First-principles data

According to LAK on r2SCAN geometries, an O atom (bonded to 1 In, 1 Ga and 1 Zn; to 1 In and 2 Ga without the defect; 2.16 Å from the defect) at an O vacancy (charge +2; the missing O was bonded to 1 Ga and 3 Zn; nearest metals Zn at 1.8 Å, Ga at 2.0 Å, Zn at 2.8 Å, Zn at 2.8 Å and In at 3.5 Å) in InGaZnO<sub>4</sub> (amorphous, low density, 5.24 g/cm³) (remark: such values missed their lab check; a learned potential made the glass; includes a lasting rearrangement of the glass) has a ¹⁷O QCC (C_Q) of 4.74 MHz.

At the HSE06 on r2SCAN geometries level, an O atom (bonded to 2 In, 1 Ga and 1 Zn; 3.36 Å from the defect) at interstitial H (charge +1; as a hydroxyl; nearest metals Zn at 2.3 Å, Zn at 2.3 Å, Zn at 2.5 Å, In at 2.6 Å and In at 2.7 Å) in In-Ga-Zn oxide (amorphous, 3:1:2 metal atomic ratio) (remark: such values missed their lab check; a learned potential made the glass) shows a ¹⁷O QCC (C_Q) of -1.89 MHz.